gaseous MoOCl(OtBu), name: (tert-butoxo)chlorooxomolybdenum | ωB97M-V//ωB97X-D3(BJ) (remark: not checked against measurements) | first vertical ionization energy: 8.47 eV | adiabatic IP: 7.99 eV | EA_v: 1.40 eV | adiabatic electron affinity: 1.60 eV | first VDE of the corresponding monoanion: 1.75 eV